Calculated properties

formula, symmetry, theory, result
ScTa₃O₉, "P2₁/m, #11", Boltzmann equation in r²SCAN, fraction of the phonon thermal conductivity carried by interband tunneling at 300 K (r2SCAN BTE) 20.69 %; max/min LTC anisotropy at 300 K (DFT-r2SCAN + BTE) 2.14; minimum over directions of the r2SCAN lattice thermal conductivity (LTC) at 300 K 2.38 W/(m·K); r2SCAN BTE mode-averaged phonon linewidth normalized by frequency at 300 K 3.84 %; average lattice thermal conductivity at 300 K from the Boltzmann transport equation with r2SCAN 3.47 W/(m·K)
AgMg2GaS4, I-42m, "MPB, on r²SCAN+rVV10 with the gap of HSE06", minimum center-to-center spacing of two waveguides at a wavelength of 1310 nm 1761 nm